Relaxed structures from a DFT study of S on O's site next to Zr on Hf's site in HfO2 (P21/c)

They can include metastable forms and reference structures, such as a clean host or a free molecule. Learned potentials proposed many of the starting structures, and made any amorphous part.

A periodic cell (Hf47O95SZr, charge +2), relaxed in HSE06:
144
Lattice="-4.2463 10.3485 -5.2284 4.2463 10.3485 5.2284 11.134 -5.1742 -5.2284" pbc="T T T"
Hf 7.73 7.612 -9.033
O 6.376 6.389 -7.94
O 6.619 3.831 -7.757
O 6.751 9.041 -7.699
O 3.445 6.852 -7.057
O 8.508 1.727 -7.034
Hf 0.003 7.995 -6.751
Hf 5.123 7.975 -6.723
Hf 7.329 0.201 -6.323
Zr 7.181 5.147 -6.327
Hf 2.221 5.386 -6.322
Hf 2.202 10.558 -6.327
Hf 7.363 10.586 -6.32
O 9.06 4.368 -6.083
O 9.186 9.62 -6.121
O 9.055 -0.868 -6.031
O 3.934 4.274 -6.013
O -1.197 9.488 -6.001
O 3.903 9.452 -6.036
S 8.313 7.289 -5.75
O 10.89 -3.826 -5.352
O 10.9 1.325 -5.35
O 5.761 11.709 -5.35
O 5.761 1.32 -5.342
O 0.654 6.511 -5.35
O 5.728 6.457 -5.288
O 10.974 6.503 -5.341
O 0.632 11.676 -5.336
O 10.925 11.702 -5.329
O 6.224 3.815 -5.098
O 1.121 9.027 -5.117
O 6.167 9.086 -5.095
O 8.198 6.123 -4.541
O 2.949 11.24 -4.458
O 8.08 0.878 -4.43
O 2.941 6.049 -4.42
O 8.077 11.223 -4.441
O -2.205 11.224 -4.33
Hf 9.797 10.155 -4.153
Hf 9.784 15.288 -4.162
Hf 9.777 -0.196 -4.147
Hf 9.923 4.895 -4.139
Hf 4.632 4.966 -4.109
Hf -0.458 10.151 -4.132
Hf 4.635 10.156 -4.139
Hf 12.052 2.348 -3.698
Hf 6.892 2.354 -3.679
Hf 12.057 7.539 -3.686
Hf 1.769 7.561 -3.708
Hf 6.813 7.651 -3.658
Hf 1.805 12.732 -3.73
Hf 6.865 12.72 -3.724
Hf 12.034 12.706 -3.709
O 8.667 -1.73 -3.398
O 3.466 3.467 -3.378
O 8.6 3.525 -3.44
O -1.639 8.633 -3.419
O 3.485 8.642 -3.397
O 8.583 8.69 -3.391
O 3.508 13.815 -3.422
O 8.583 13.804 -3.425
O -1.643 13.701 -3.289
O 10.459 1.234 -2.729
O 5.326 1.252 -2.722
O 0.199 6.449 -2.732
O 5.304 6.439 -2.699
O 10.462 6.4 -2.749
O 0.205 11.646 -2.712
O 5.308 11.596 -2.727
O 10.447 11.577 -2.73
O 5.351 16.788 -2.73
O 5.82 -1.26 -2.508
O 0.681 3.932 -2.5
O 5.797 3.92 -2.498
O 10.949 3.898 -2.517
O 0.675 9.114 -2.508
O 5.798 9.08 -2.488
O 10.929 9.068 -2.511
O 0.766 14.327 -2.525
O 5.813 14.265 -2.506
O 7.664 6.836 -1.892
O 2.506 1.704 -1.789
O 7.655 1.708 -1.832
O 12.75 1.759 -1.804
O 2.506 6.883 -1.8
O 12.77 6.889 -1.817
O 7.614 12.018 -1.844
O 2.515 12.079 -1.82
O 2.538 17.257 -1.817
Hf -0.902 2.807 -1.551
Hf -0.897 7.966 -1.555
Hf 4.223 2.794 -1.515
Hf 9.357 2.812 -1.53
Hf 4.216 7.955 -1.504
Hf 9.356 7.973 -1.537
Hf 9.281 13.077 -1.541
Hf -0.626 13.229 -1.491
Hf 4.246 13.156 -1.525
Hf 1.33 0.205 -1.071
Hf 1.331 5.393 -1.094
Hf 6.457 5.386 -1.085
Hf 11.588 5.39 -1.086
Hf 6.441 10.548 -1.066
Hf 1.382 10.558 -1.098
Hf 1.386 15.794 -1.076
O 8.166 4.287 -0.794
O 13.314 4.31 -0.806
O 8.155 9.435 -0.779
O 3.068 9.475 -0.796
O 3.073 14.663 -0.804
O 3.016 4.258 -0.74
O 4.864 6.477 -0.089
O 10.027 6.511 -0.121
O 4.885 11.672 -0.108
O 0.226 3.849 0.098
O 5.355 3.84 0.113
O 10.492 3.862 0.097
O 0.249 8.995 0.099
O 5.367 9.001 0.12
O 10.499 9.019 0.11
O 0.304 14.21 0.119
O 5.38 14.184 0.112
O 0.238 19.377 0.123
O 2.06 5.995 0.834
O 7.218 6.079 0.777
O 12.352 6.063 0.788
O 2.092 11.202 0.814
O 7.212 11.238 0.789
O 2.106 16.408 0.804
Hf 3.784 4.946 1.105
Hf 8.925 4.974 1.081
Hf 3.805 10.132 1.102
Hf 8.917 10.122 1.084
Hf 3.82 15.311 1.08
Hf 6.022 7.55 1.531
Hf 11.162 7.55 1.527
Hf 6.016 12.713 1.537
O 2.628 8.613 1.8
O 7.729 8.657 1.838
O 2.625 13.811 1.804
O 4.45 6.442 2.512
O 4.448 11.607 2.507
O 4.93 9.102 2.741
Hf 3.363 7.975 3.699

A periodic cell (Hf47O95SZr), relaxed in HSE06:
144
Lattice="-4.2463 10.3485 -5.2284 4.2463 10.3485 5.2284 11.134 -5.1742 -5.2284" pbc="T T T"
Hf 7.622 7.768 -8.837
O 6.116 6.491 -7.926
O 6.676 3.919 -7.741
O 6.61 9.177 -7.689
O 8.506 1.746 -7.021
O 3.359 6.914 -7.016
Hf 5.121 2.818 -6.769
O 8.352 7.151 -6.814
Hf -0.003 7.958 -6.764
Hf 5.079 7.971 -6.715
Hf 7.364 5.429 -6.362
Hf 7.314 0.223 -6.331
Hf 2.213 5.377 -6.314
Hf 2.236 10.57 -6.336
Hf 7.334 10.601 -6.281
O 9.096 4.352 -6.104
O 9.097 9.575 -6.052
O 9.04 -0.846 -6.041
O 3.932 4.297 -6.024
O -1.126 9.501 -6.022
O 3.944 9.51 -6.027
O 10.881 -3.79 -5.356
O 5.748 1.341 -5.346
O 10.887 1.348 -5.339
O 0.639 6.474 -5.335
O 5.751 6.503 -5.324
O 10.883 6.507 -5.343
O 0.646 11.641 -5.325
O 5.763 11.701 -5.329
O 10.906 11.655 -5.344
O 1.23 8.939 -5.151
O 6.257 3.852 -5.131
O 6.242 9.025 -5.096
O 8.04 0.887 -4.433
O 2.968 6.01 -4.422
O 8.053 5.993 -4.406
O 2.942 11.207 -4.413
O 8.077 11.23 -4.403
Hf 9.795 4.966 -4.155
Hf 9.838 15.332 -4.151
Hf 9.736 -0.152 -4.142
Hf 4.696 4.948 -4.142
Hf -0.217 10.022 -4.113
Hf 4.677 10.137 -4.125
Hf 9.808 10.148 -4.145
S -2.437 10.844 -3.878
Hf 6.883 2.398 -3.707
Hf 12.02 2.389 -3.704
Hf 1.818 7.484 -3.688
Hf 6.908 7.537 -3.713
Hf 12.018 7.545 -3.704
Hf 1.783 12.724 -3.683
Hf 6.906 12.742 -3.69
Hf 12.068 12.713 -3.717
O -1.434 8.395 -3.505
O 8.611 -1.7 -3.414
O 3.496 3.445 -3.394
O 8.627 3.447 -3.441
O 3.52 8.606 -3.42
O 8.63 8.62 -3.441
O -1.673 13.803 -3.409
O 3.5 13.806 -3.416
O 8.617 13.835 -3.422
O 5.325 1.263 -2.724
O 10.439 1.292 -2.73
O 0.243 6.38 -2.703
O 5.336 6.422 -2.72
O 10.446 6.431 -2.735
O 0.244 11.574 -2.708
O 5.331 11.607 -2.721
O 10.468 11.612 -2.738
O 5.325 16.776 -2.733
O 5.806 -1.245 -2.517
O 0.681 3.892 -2.481
O 5.809 3.915 -2.499
O 10.93 3.934 -2.508
O 0.765 9.061 -2.492
O 5.817 9.096 -2.491
O 10.93 9.098 -2.51
O 0.66 14.258 -2.509
O 5.809 14.27 -2.498
O 7.643 1.728 -1.818
O 12.733 1.752 -1.797
O 2.547 6.865 -1.8
O 7.639 6.896 -1.809
O 12.75 6.905 -1.813
O 2.532 12.068 -1.798
O 7.643 12.072 -1.809
O 2.509 17.238 -1.796
O 2.503 1.707 -1.75
Hf -0.913 2.81 -1.527
Hf 4.233 2.789 -1.514
Hf 9.364 2.814 -1.536
Hf -0.887 7.957 -1.541
Hf 4.254 7.973 -1.522
Hf 9.36 7.974 -1.536
Hf 4.244 13.145 -1.52
Hf -0.935 13.159 -1.504
Zr 1.333 0.163 -1.122
Hf 1.335 5.385 -1.075
Hf 6.462 5.39 -1.088
Hf 11.593 5.392 -1.082
Hf 1.346 10.569 -1.07
Hf 6.468 10.567 -1.083
Hf 1.329 15.717 -1.089
O 3.045 4.286 -0.785
O 8.18 4.309 -0.809
O 13.315 4.326 -0.812
O 3.067 9.477 -0.806
O 8.185 9.481 -0.805
O 3.061 14.647 -0.808
O 4.888 6.492 -0.105
O 10.014 6.513 -0.115
O 4.894 11.674 -0.109
O 5.361 3.823 0.112
O 0.191 3.914 0.127
O 10.494 3.854 0.111
O 0.244 9.024 0.105
O 5.374 9.006 0.117
O 10.494 9.022 0.104
O 0.227 14.172 0.104
O 5.372 14.174 0.125
O 0.192 19.285 0.064
O 2.067 6.045 0.817
O 7.2 6.037 0.804
O 12.334 6.052 0.807
O 2.072 11.216 0.806
O 7.194 11.209 0.825
O 2.042 16.321 0.821
Hf 3.788 4.952 1.091
Hf 8.923 4.961 1.082
Hf 3.797 10.128 1.082
Hf 8.922 10.133 1.087
Hf 3.794 15.293 1.09
Hf 6.022 7.535 1.529
Hf 11.151 7.551 1.521
Hf 6.016 12.716 1.546
O 2.614 8.632 1.808
O 7.741 8.622 1.813
O 2.617 13.786 1.801
O 4.444 6.422 2.501
O 4.444 11.59 2.494
O 4.929 9.072 2.716
Hf 3.341 7.959 3.701

A periodic cell (Hf47O95SZr, charge -1, net moment 1 μB), relaxed in HSE06:
144
Lattice="-4.2463 10.3485 -5.2284 4.2463 10.3485 5.2284 11.134 -5.1742 -5.2284" pbc="T T T"
Hf 7.75 7.566 -8.908
O 6.203 6.413 -7.891
O 6.692 3.91 -7.721
O 6.682 9.096 -7.718
O 8.523 1.728 -7.059
O 3.393 6.884 -7.029
O 8.516 6.905 -7.026
Hf 5.131 2.776 -6.751
Hf 5.105 7.97 -6.742
Hf 7.339 0.215 -6.314
Hf 2.272 5.328 -6.312
Hf 7.336 5.389 -6.306
Hf 2.167 10.541 -6.309
Hf 7.34 10.563 -6.311
O 9.067 4.314 -6.051
O 9.066 -0.847 -6.031
O 3.981 4.301 -6.034
O 3.922 9.476 -6.036
O 9.058 9.48 -6.028
O 10.89 1.35 -5.355
O 0.687 6.443 -5.352
O 5.769 1.319 -5.331
O 5.766 6.507 -5.313
O 10.884 6.512 -5.346
O 5.767 11.665 -5.344
O 10.896 11.674 -5.346
O 0.681 11.759 -5.292
O 10.649 -3.755 -5.197
O 6.267 3.835 -5.11
O 1.129 8.975 -5.095
O 6.244 9.01 -5.112
O 8.089 0.872 -4.43
O 2.972 6.024 -4.413
O 8.074 6.038 -4.411
O -2.235 11.228 -4.412
O 2.944 11.2 -4.419
O 8.079 11.207 -4.416
Hf 4.666 10.133 -4.15
Hf 9.804 -0.214 -4.149
Hf 4.706 4.959 -4.128
Hf 9.798 4.959 -4.143
Hf 9.804 10.13 -4.141
Hf -0.462 10.189 -4.126
Hf 9.792 15.302 -4.12
Hf 6.898 2.357 -3.694
Hf 12.015 2.377 -3.706
Hf 1.788 7.541 -3.702
Hf 12.024 7.547 -3.694
Hf 6.9 7.55 -3.686
Hf 1.78 12.737 -3.702
Hf 6.9 12.711 -3.692
Hf 12.022 12.731 -3.72
O 3.531 3.436 -3.466
O -1.629 8.653 -3.481
O 8.654 -1.748 -3.435
O 8.624 3.447 -3.424
O 3.509 8.62 -3.419
O 8.622 8.625 -3.418
O -1.636 13.817 -3.423
O 3.524 13.77 -3.431
O 8.612 13.781 -3.403
O 5.397 16.695 -2.762
O 5.356 1.258 -2.726
O 10.45 1.251 -2.732
O 5.327 6.43 -2.709
O 10.443 6.429 -2.736
O 0.197 6.457 -2.747
O 0.189 11.617 -2.724
O 5.331 11.587 -2.728
O 10.455 11.604 -2.731
O 5.9 -1.318 -2.528
O 5.809 3.922 -2.498
O 10.925 3.917 -2.505
O 0.658 3.969 -2.526
O 0.675 9.111 -2.504
O 5.814 9.092 -2.498
O 10.927 9.099 -2.505
O 5.819 14.23 -2.496
O 0.685 14.266 -2.498
O 7.642 1.691 -1.804
O 12.76 1.712 -1.811
O 2.38 1.982 -1.769
O 2.505 6.92 -1.802
O 7.628 6.907 -1.783
O 12.745 6.903 -1.804
O 2.51 12.062 -1.811
O 7.632 12.075 -1.783
O 2.553 17.234 -1.818
Hf 4.383 18.118 -1.612
Hf -0.884 2.82 -1.523
Hf 4.197 2.815 -1.531
Hf 9.354 2.781 -1.538
Hf -0.891 7.984 -1.549
Hf 4.241 7.981 -1.523
Hf 9.356 7.984 -1.514
Hf 4.242 13.131 -1.524
Hf -0.897 13.158 -1.528
S 3.294 -0.491 -1.358
Zr 1.076 0.387 -1.077
Hf 1.335 5.402 -1.09
Hf 6.45 5.379 -1.075
Hf 11.587 5.386 -1.095
Hf 1.328 10.567 -1.082
Hf 6.468 10.554 -1.079
Hf 1.338 15.74 -1.09
O 8.181 4.296 -0.827
O 13.307 4.311 -0.813
O 3.101 4.396 -0.827
O 3.053 9.479 -0.808
O 8.213 9.528 -0.823
O 3.059 14.643 -0.811
O 4.897 6.534 -0.097
O 10.006 6.498 -0.132
O 4.893 11.669 -0.123
O 10.486 3.814 0.102
O 0.267 3.886 0.116
O 5.362 3.871 0.122
O 0.232 9.022 0.106
O 5.384 9.019 0.103
O 10.514 9.015 0.099
O 0.24 14.195 0.109
O 5.375 14.177 0.108
O 0.198 19.352 0.118
O 7.161 5.95 0.828
O 12.275 5.975 0.826
O 2.069 6.056 0.807
O 2.056 11.218 0.8
O 2.083 16.41 0.784
O 7.174 11.168 0.862
Hf 8.921 4.925 1.055
Hf 3.795 4.977 1.09
Hf 3.789 10.125 1.079
Hf 8.898 10.092 1.137
Hf 3.79 15.301 1.084
Hf 11.18 7.542 1.491
Hf 6.05 7.552 1.516
Hf 6.029 12.734 1.538
O 7.907 8.372 1.586
O 2.572 8.64 1.804
O 2.581 13.837 1.812
O 4.335 11.652 2.441
O 4.465 6.428 2.512
O 4.861 9.1 2.681
Hf 3.35 7.982 3.688

A periodic cell (Hf47O95SZr, charge +2), relaxed in DD-r2SCAN (22% exact exchange):
144
Lattice="-4.2408 10.328 -5.2028 4.2408 10.328 5.2028 11.0645 -5.164 -5.2028" pbc="T T T"
Hf 7.662 7.595 -8.988
O 6.3 6.378 -7.899
O 6.565 3.822 -7.728
O 6.7 9.024 -7.664
O 8.428 1.742 -6.982
O 3.388 6.858 -7.004
Hf -0.019 7.974 -6.716
Hf 5.076 7.954 -6.69
Hf 7.27 0.197 -6.292
Zr 7.126 5.133 -6.304
Hf 2.186 5.37 -6.291
Hf 2.169 10.532 -6.296
Hf 7.305 10.56 -6.287
O 9.009 4.37 -6.067
O 9.134 9.615 -6.104
O 9.004 -0.847 -6.019
O 3.91 4.286 -6.002
O -1.199 9.488 -5.988
O 3.878 9.452 -6.024
S 8.252 7.27 -5.737
O 10.811 -3.819 -5.321
O 5.707 1.317 -5.31
O 10.821 1.324 -5.317
O 5.677 6.445 -5.256
O 0.625 6.498 -5.317
O 10.899 6.491 -5.311
O 0.604 11.654 -5.306
O 5.706 11.685 -5.318
O 10.847 11.679 -5.297
O 6.18 3.801 -5.076
O 1.103 9.005 -5.095
O 6.124 9.066 -5.072
O 8.145 6.117 -4.522
O 8.011 0.857 -4.39
O 2.895 6.013 -4.378
O 2.902 11.193 -4.415
O 8.009 11.182 -4.403
O -2.224 11.181 -4.29
Hf 9.716 -0.195 -4.124
Hf 9.862 4.889 -4.122
Hf 4.594 4.956 -4.087
Hf -0.47 10.132 -4.11
Hf 4.599 10.137 -4.117
Hf 9.736 10.136 -4.132
Hf 9.72 15.259 -4.143
Hf 11.978 2.345 -3.68
Hf 6.842 2.351 -3.661
Hf 1.745 7.548 -3.689
Hf 11.984 7.525 -3.668
Hf 1.783 12.709 -3.713
Hf 6.815 12.696 -3.706
Hf 11.96 12.682 -3.692
Hf 6.765 7.636 -3.64
O 8.625 -1.748 -3.399
O 3.451 3.436 -3.38
O 8.551 3.509 -3.436
O -1.63 8.593 -3.419
O 3.47 8.601 -3.398
O 8.537 8.658 -3.384
O 3.493 13.765 -3.421
O 8.54 13.755 -3.426
O -1.639 13.661 -3.285
O 5.281 1.246 -2.704
O 10.389 1.23 -2.71
O 0.181 6.431 -2.713
O 5.262 6.422 -2.681
O 10.392 6.386 -2.731
O 0.19 11.618 -2.697
O 5.263 11.57 -2.707
O 10.378 11.551 -2.711
O 5.306 16.752 -2.711
O 5.787 -1.257 -2.5
O 0.674 3.924 -2.491
O 5.763 3.913 -2.489
O 10.89 3.891 -2.51
O 0.668 9.096 -2.5
O 5.762 9.063 -2.477
O 10.871 9.051 -2.504
O 5.78 14.238 -2.498
O 0.759 14.299 -2.518
O 7.609 6.832 -1.871
O 2.469 1.72 -1.76
O 7.595 1.722 -1.805
O 12.664 1.774 -1.777
O 2.469 6.89 -1.769
O 12.684 6.896 -1.788
O 7.554 12.013 -1.815
O 2.477 12.078 -1.789
O 2.5 17.244 -1.787
Hf -0.904 2.796 -1.541
Hf 4.195 2.783 -1.506
Hf 9.305 2.803 -1.521
Hf -0.898 7.944 -1.546
Hf 4.188 7.935 -1.494
Hf 9.304 7.953 -1.529
Hf 9.23 13.046 -1.532
Hf 4.219 13.126 -1.516
Hf -0.625 13.199 -1.486
Hf 1.315 0.199 -1.066
Hf 1.316 5.377 -1.088
Hf 6.417 5.369 -1.077
Hf 11.523 5.375 -1.082
Hf 1.368 10.532 -1.093
Hf 6.401 10.522 -1.059
Hf 1.371 15.758 -1.071
O 3.01 4.269 -0.754
O 8.132 4.293 -0.802
O 13.257 4.321 -0.822
O 8.12 9.43 -0.788
O 3.066 9.479 -0.812
O 3.069 14.654 -0.818
O 4.831 6.465 -0.083
O 9.967 6.498 -0.116
O 4.851 11.65 -0.1
O 0.227 3.837 0.093
O 5.331 3.828 0.109
O 10.444 3.85 0.092
O 0.252 8.975 0.094
O 5.343 8.978 0.117
O 10.451 8.997 0.105
O 0.306 14.179 0.115
O 5.357 14.152 0.107
O 0.239 19.334 0.118
O 2.031 5.961 0.849
O 7.168 6.046 0.792
O 12.274 6.028 0.801
O 2.064 11.153 0.832
O 7.161 11.193 0.805
O 2.079 16.35 0.82
Hf 3.765 4.939 1.101
Hf 8.883 4.965 1.078
Hf 3.787 10.113 1.099
Hf 8.873 10.103 1.081
Hf 3.804 15.282 1.076
Hf 5.992 7.536 1.525
Hf 11.107 7.537 1.519
Hf 5.984 12.689 1.531
O 2.633 8.57 1.771
O 7.707 8.618 1.814
O 2.632 13.759 1.777
O 4.425 6.424 2.505
O 4.423 11.579 2.501
O 4.916 9.084 2.724
Hf 3.354 7.953 3.682

A periodic cell (Hf47O95SZr), relaxed in DD-r2SCAN (22% exact exchange):
144
Lattice="-4.2408 10.328 -5.2028 4.2408 10.328 5.2028 11.0645 -5.164 -5.2028" pbc="T T T"
Hf 7.559 7.75 -8.799
O 6.058 6.471 -7.884
O 6.621 3.906 -7.708
O 6.56 9.159 -7.659
O 8.431 1.761 -6.971
O 3.308 6.918 -6.965
O 8.277 7.15 -6.761
Hf 5.077 2.805 -6.737
Hf -0.022 7.937 -6.73
Hf 5.036 7.951 -6.682
Hf 7.259 0.218 -6.302
Hf 2.182 5.361 -6.285
Hf 7.309 5.411 -6.334
Hf 2.205 10.544 -6.308
Hf 7.279 10.573 -6.253
O 9.046 4.355 -6.087
O 8.993 -0.826 -6.032
O 3.909 4.306 -6.015
O -1.125 9.497 -6.007
O 3.922 9.511 -6.018
O 9.049 9.573 -6.044
O 10.807 -3.781 -5.322
O 5.699 1.338 -5.317
O 10.812 1.345 -5.308
O 0.615 6.462 -5.304
O 5.702 6.49 -5.296
O 10.809 6.493 -5.313
O 0.623 11.62 -5.296
O 10.831 11.633 -5.314
O 5.712 11.677 -5.299
O 6.219 3.842 -5.113
O 1.215 8.919 -5.132
O 6.202 9.004 -5.078
O 7.972 0.861 -4.394
O 2.926 5.976 -4.384
O 7.988 5.96 -4.37
O 2.899 11.16 -4.373
O 8.01 11.183 -4.365
Hf 9.679 -0.151 -4.122
Hf 4.663 4.94 -4.123
Hf 9.736 4.956 -4.135
Hf -0.224 10.006 -4.095
Hf 4.642 10.118 -4.106
Hf 9.749 10.129 -4.127
Hf 9.775 15.301 -4.13
S -2.44 10.812 -3.839
Hf 6.838 2.395 -3.692
Hf 11.948 2.385 -3.688
Hf 1.796 7.471 -3.673
Hf 6.863 7.523 -3.699
Hf 11.947 7.531 -3.687
Hf 1.763 12.701 -3.667
Hf 6.858 12.715 -3.674
Hf 11.998 12.689 -3.7
O -1.426 8.363 -3.505
O 8.574 -1.72 -3.417
O 3.482 3.418 -3.397
O 8.589 3.418 -3.442
O 3.507 8.567 -3.423
O 8.592 8.58 -3.445
O -1.664 13.753 -3.409
O 3.488 13.756 -3.419
O 8.576 13.784 -3.426
O 5.286 1.256 -2.709
O 10.374 1.284 -2.713
O 0.228 6.365 -2.686
O 5.296 6.406 -2.704
O 10.381 6.414 -2.717
O 0.231 11.551 -2.691
O 5.289 11.58 -2.703
O 10.403 11.584 -2.721
O 5.285 16.739 -2.715
O 5.776 -1.243 -2.51
O 0.677 3.885 -2.476
O 5.779 3.908 -2.493
O 10.875 3.926 -2.502
O 0.76 9.044 -2.486
O 5.788 9.077 -2.486
O 10.875 9.08 -2.505
O 0.654 14.23 -2.503
O 5.779 14.241 -2.492
O 7.585 1.744 -1.791
O 12.65 1.769 -1.77
O 2.515 6.87 -1.775
O 7.582 6.9 -1.785
O 12.668 6.911 -1.786
O 2.5 12.065 -1.771
O 7.585 12.064 -1.785
O 2.477 17.222 -1.77
O 2.474 1.721 -1.728
Hf -0.912 2.8 -1.521
Hf 4.21 2.779 -1.508
Hf 9.315 2.803 -1.528
Hf -0.885 7.937 -1.534
Hf 4.23 7.952 -1.516
Hf 9.311 7.953 -1.53
Hf -0.936 13.125 -1.498
Hf 4.22 13.114 -1.513
Zr 1.322 0.159 -1.115
Hf 1.324 5.37 -1.071
Hf 6.425 5.375 -1.084
Hf 11.531 5.376 -1.08
Hf 1.335 10.544 -1.066
Hf 6.431 10.54 -1.08
Hf 1.317 15.68 -1.084
O 3.041 4.295 -0.799
O 8.151 4.319 -0.824
O 13.263 4.338 -0.83
O 3.065 9.477 -0.821
O 8.156 9.479 -0.82
O 3.058 14.638 -0.823
O 4.857 6.479 -0.101
O 9.958 6.5 -0.111
O 4.864 11.651 -0.104
O 5.342 3.813 0.106
O 10.449 3.842 0.104
O 0.197 3.901 0.119
O 0.249 9.001 0.098
O 5.355 8.984 0.11
O 10.45 9 0.097
O 0.232 14.139 0.096
O 5.352 14.143 0.118
O 0.195 19.243 0.059
O 2.044 6.01 0.831
O 7.153 6.004 0.817
O 12.261 6.017 0.82
O 2.049 11.171 0.82
O 7.148 11.166 0.836
O 2.02 16.267 0.836
Hf 3.773 4.943 1.086
Hf 8.885 4.953 1.076
Hf 3.782 10.109 1.076
Hf 8.883 10.114 1.081
Hf 3.779 15.265 1.085
Hf 5.995 7.521 1.52
Hf 11.1 7.538 1.512
Hf 5.99 12.693 1.535
O 2.62 8.591 1.779
O 7.721 8.585 1.787
O 2.624 13.736 1.772
O 4.423 6.405 2.493
O 4.422 11.565 2.486
O 4.917 9.054 2.695
Hf 3.336 7.937 3.682

A periodic cell (Hf47O95SZr, charge -1, net moment 1 μB), relaxed in DD-r2SCAN (22% exact exchange):
144
Lattice="-4.2408 10.328 -5.2028 4.2408 10.328 5.2028 11.0645 -5.164 -5.2028" pbc="T T T"
Hf 7.683 7.557 -8.863
O 6.141 6.401 -7.847
O 6.64 3.907 -7.685
O 6.63 9.084 -7.686
O 8.446 1.745 -7.007
O 3.339 6.895 -6.976
O 8.437 6.915 -6.973
Hf 5.084 2.772 -6.716
Hf 5.059 7.954 -6.708
Hf 7.28 0.215 -6.282
Hf 2.237 5.319 -6.282
Hf 7.277 5.379 -6.275
Hf 2.137 10.522 -6.279
Hf 7.281 10.542 -6.28
O 9.014 -0.825 -6.018
O 3.957 4.319 -6.023
O 9.015 4.328 -6.037
O 3.897 9.481 -6.023
O 9.007 9.484 -6.015
O 5.716 1.322 -5.298
O 10.813 1.351 -5.324
O 0.659 6.436 -5.32
O 5.714 6.501 -5.282
O 10.806 6.504 -5.315
O 5.715 11.648 -5.312
O 0.656 11.741 -5.262
O 10.818 11.653 -5.316
O 10.573 -3.734 -5.164
O 6.224 3.829 -5.089
O 1.111 8.957 -5.077
O 6.202 8.994 -5.092
O 8.02 0.854 -4.39
O 2.928 5.994 -4.372
O 8.005 6.009 -4.371
O -2.248 11.193 -4.372
O 2.899 11.159 -4.377
O 8.01 11.168 -4.376
Hf 9.743 -0.207 -4.128
Hf 4.669 4.956 -4.106
Hf 9.737 4.956 -4.122
Hf 4.63 10.12 -4.128
Hf 9.743 10.116 -4.12
Hf -0.473 10.174 -4.107
Hf 9.729 15.278 -4.097
Hf 6.851 2.361 -3.676
Hf 11.941 2.378 -3.689
Hf 1.764 7.532 -3.684
Hf 6.852 7.542 -3.668
Hf 11.949 7.539 -3.677
Hf 1.757 12.719 -3.684
Hf 6.851 12.693 -3.676
Hf 11.947 12.711 -3.701
O 3.516 3.411 -3.468
O -1.622 8.622 -3.478
O 8.613 -1.76 -3.434
O 8.585 3.425 -3.423
O 3.494 8.584 -3.421
O 8.581 8.591 -3.418
O 3.51 13.724 -3.434
O 8.572 13.737 -3.404
O -1.628 13.774 -3.424
O 10.382 1.25 -2.713
O 5.32 1.263 -2.709
O 0.18 6.445 -2.728
O 5.284 6.419 -2.69
O 10.375 6.418 -2.716
O 0.172 11.594 -2.705
O 5.289 11.567 -2.71
O 10.388 11.582 -2.712
O 5.356 16.663 -2.742
O 5.867 -1.307 -2.52
O 5.778 3.921 -2.49
O 10.87 3.916 -2.498
O 0.648 3.966 -2.519
O 0.668 9.098 -2.498
O 5.781 9.08 -2.492
O 10.869 9.086 -2.497
O 0.677 14.243 -2.491
O 5.786 14.209 -2.489
O 7.586 1.713 -1.775
O 12.675 1.732 -1.784
O 2.47 6.932 -1.774
O 7.569 6.917 -1.755
O 12.661 6.914 -1.777
O 2.476 12.064 -1.784
O 7.572 12.077 -1.758
O 2.521 17.225 -1.793
O 2.352 2.001 -1.747
Hf 4.354 18.086 -1.6
Hf -0.887 2.815 -1.515
Hf 4.172 2.809 -1.523
Hf 9.304 2.778 -1.529
Hf -0.893 7.968 -1.541
Hf 4.214 7.965 -1.515
Hf 9.304 7.97 -1.503
Hf -0.898 13.132 -1.52
Hf 4.216 13.105 -1.516
S 3.283 -0.475 -1.373
Zr 1.062 0.379 -1.07
Hf 1.323 5.391 -1.086
Hf 6.412 5.37 -1.069
Hf 11.524 5.376 -1.09
Hf 1.314 10.547 -1.079
Hf 6.43 10.536 -1.075
Hf 1.325 15.71 -1.087
O 8.152 4.314 -0.84
O 13.253 4.329 -0.828
O 3.097 4.413 -0.844
O 3.047 9.486 -0.824
O 8.181 9.533 -0.835
O 3.054 14.638 -0.826
O 4.865 6.528 -0.091
O 9.95 6.491 -0.125
O 4.86 11.652 -0.119
O 10.44 3.809 0.096
O 0.27 3.877 0.109
O 5.338 3.864 0.116
O 0.234 9.005 0.099
O 5.361 9.004 0.097
O 10.466 8.999 0.095
O 0.243 14.168 0.103
O 5.352 14.151 0.103
O 0.192 19.309 0.117
O 7.112 5.922 0.844
O 12.202 5.947 0.841
O 2.045 6.026 0.821
O 2.03 11.179 0.813
O 2.06 16.363 0.796
O 7.127 11.136 0.869
Hf 8.88 4.924 1.052
Hf 3.779 4.974 1.085
Hf 3.771 10.111 1.072
Hf 8.855 10.081 1.134
Hf 3.773 15.278 1.079
Hf 6.022 7.547 1.508
Hf 11.126 7.534 1.483
Hf 6 12.715 1.531
O 7.884 8.343 1.558
O 2.575 8.605 1.775
O 2.583 13.795 1.786
O 4.312 11.631 2.43
O 4.442 6.416 2.504
O 4.845 9.081 2.66
Hf 3.342 7.964 3.67
